TASK predicts that interstitial O near the interface of amorphous Al2O3 on amorphous In3GaZn2O8 (3.4 Å into the amorphous In3GaZn2O8 from interface 2, bonded to 1 In + 1 O + 1 Zn at charge 0, bonded to 1 In + 2 Zn at charge -2) (remark: one site in one model; shallow levels aren't counted; the defect moves or rebonds away from this site; its depth differs with its charge) has a stable charge with the Fermi level at the VBM of amorphous In3GaZn2O8 of 0.00 e and a stable charge with the Fermi level at the CBM of amorphous In3GaZn2O8 of -2 e.
r²SCAN gives In on Hf's site near the interface of amorphous HfO2 on amorphous In3GaZn2O8 (2.1 Å into the amorphous HfO2 from interface 1, at a site bonded to 8 O) (remark: one site in one model; shallow levels aren't counted) a stable charge with the Fermi level at the VBM of amorphous In3GaZn2O8 of 1 e and a stable charge with the Fermi level at the CBM of amorphous In3GaZn2O8 of -1 e.